r²SCAN+rVV10 gives TaMnS₄ (space group P2/m, No. 10) (remark: metallic, and in good metals electrons carry most of the heat) a bulk/shear modulus ratio of 1.61, a vl of 3.65 km s⁻¹, a sound velocity vT (shear mode) of 2.13 km s⁻¹, a mean sound speed of 2.36 km s⁻¹, a Debye temperature TD of 261 K and a κL,min of 0.60 W/(m·K).

r²SCAN gives InTiSc₂C (space group P4/mmm, No. 123) (remark: metallic, and in good metals electrons carry most of the heat) a bulk/shear modulus ratio of 1.24, a vl of 6.96 km s⁻¹, a sound velocity vT (shear mode) of 4.34 km s⁻¹, a mean sound speed of 4.78 km s⁻¹, a Debye temperature TD of 549 K and a κL,min of 1.3 W/(m·K).

r²SCAN+rVV10 gives MnY₂Te₄ (space group Fd3̄m, No. 227) a bulk/shear modulus ratio of 3.10, a vl of 3.58 km s⁻¹, a sound velocity vT (shear mode) of 1.70 km s⁻¹, a mean sound speed of 1.91 km s⁻¹, a Debye temperature TD of 176 K and a κL,min of 0.37 W/(m·K).

r²SCAN predicts that Ti₄Ca₄GeSi₃O₂₀ (space group P1, No. 1) has a bulk/shear modulus ratio of 1.90, a vl of 7.71 km s⁻¹, a sound velocity vT (shear mode) of 4.29 km s⁻¹, a mean sound speed of 4.78 km s⁻¹, a Debye temperature TD of 627 K and a κL,min of 1.8 W/(m·K).

r²SCAN predicts that Ca4MgF10 (space group I4/m) has a bulk/shear modulus ratio of 3.50, a vl of 6.30 km s⁻¹, a sound velocity vT (shear mode) of 2.87 km s⁻¹, a mean sound speed of 3.23 km s⁻¹, a Debye temperature TD of 412 K and a κL,min of 1.2 W/(m·K).

r²SCAN predicts that ZnTiMg (space group P4/nmm, No. 129) (remark: metallic, and in good metals electrons carry most of the heat) has a bulk/shear modulus ratio of 1.52, a vl of 5.26 km s⁻¹, a sound velocity vT (shear mode) of 3.12 km s⁻¹, a mean sound speed of 3.45 km s⁻¹, a Debye temperature TD of 394 K and a κL,min of 0.94 W/(m·K).

r²SCAN gives GaIrU (space group P6̄2m, No. 189) (remark: metallic, and in good metals electrons carry most of the heat) a bulk/shear modulus ratio of 2.63, a vl of 3.92 km s⁻¹, a sound velocity vT (shear mode) of 1.97 km s⁻¹, a mean sound speed of 2.21 km s⁻¹, a Debye temperature TD of 247 K and a κL,min of 0.62 W/(m·K).

r²SCAN gives cubic Laves phase Be₂Ta (remark: metallic, and in good metals electrons carry most of the heat) a bulk/shear modulus ratio of 1.30, a vl of 6.06 km s⁻¹, a sound velocity vT (shear mode) of 3.74 km s⁻¹, a mean sound speed of 4.12 km s⁻¹, a Debye temperature TD of 544 K and a κL,min of 1.5 W/(m·K).

r²SCAN+U predicts that PtFeLiO₄ (space group Imma, No. 74) has a bulk/shear modulus ratio of 2.10, a vl of 5.34 km s⁻¹, a sound velocity vT (shear mode) of 2.88 km s⁻¹, a mean sound speed of 3.22 km s⁻¹, a Debye temperature TD of 430 K and a κL,min of 1.2 W/(m·K).

r²SCAN+U gives KNaMnSi4O10 (space group P-1) a bulk/shear modulus ratio of 1.67, a vl of 5.78 km s⁻¹, a sound velocity vT (shear mode) of 3.34 km s⁻¹, a mean sound speed of 3.71 km s⁻¹, a Debye temperature TD of 458 K and a κL,min of 1.2 W/(m·K).

r²SCAN predicts that Ni6ZnGe (space group P-6m2) (remark: metallic, and in good metals electrons carry most of the heat) has a bulk/shear modulus ratio of 2.56, a vl of 5.76 km s⁻¹, a sound velocity vT (shear mode) of 2.92 km s⁻¹, a mean sound speed of 3.27 km s⁻¹, a Debye temperature TD of 437 K and a κL,min of 1.3 W/(m·K).

r²SCAN gives ZnCuPd₂Sc₄ (space group R3̄m, No. 166) (remark: metallic, and in good metals electrons carry most of the heat) a bulk/shear modulus ratio of 2.66, a vl of 5.08 km s⁻¹, a sound velocity vT (shear mode) of 2.54 km s⁻¹, a mean sound speed of 2.85 km s⁻¹, a Debye temperature TD of 325 K and a κL,min of 0.83 W/(m·K).

r²SCAN predicts that Pd₄BaP₂ (space group Cmmm, No. 65) (remark: metallic, and in good metals electrons carry most of the heat) has a bulk/shear modulus ratio of 3.56, a vl of 3.79 km s⁻¹, a sound velocity vT (shear mode) of 1.71 km s⁻¹, a mean sound speed of 1.93 km s⁻¹, a Debye temperature TD of 215 K and a κL,min of 0.56 W/(m·K).

r²SCAN predicts that CaMn4P2 (space group Cmmm) (remark: metallic, and in good metals electrons carry most of the heat) has a bulk/shear modulus ratio of 2.24, a vl of 4.83 km s⁻¹, a sound velocity vT (shear mode) of 2.56 km s⁻¹, a mean sound speed of 2.86 km s⁻¹, a Debye temperature TD of 336 K and a κL,min of 0.86 W/(m·K).

r²SCAN+rVV10 gives AlSr₃As₃ (space group Cmce, No. 64) a bulk/shear modulus ratio of 1.80, a vl of 4.42 km s⁻¹, a sound velocity vT (shear mode) of 2.49 km s⁻¹, a mean sound speed of 2.77 km s⁻¹, a Debye temperature TD of 270 K and a κL,min of 0.56 W/(m·K).

r²SCAN gives GaZn₂Zr₂ (space group Cmmm, No. 65) (remark: metallic, and in good metals electrons carry most of the heat) a bulk/shear modulus ratio of 1.71, a vl of 5.32 km s⁻¹, a sound velocity vT (shear mode) of 3.05 km s⁻¹, a mean sound speed of 3.38 km s⁻¹, a Debye temperature TD of 388 K and a κL,min of 0.94 W/(m·K).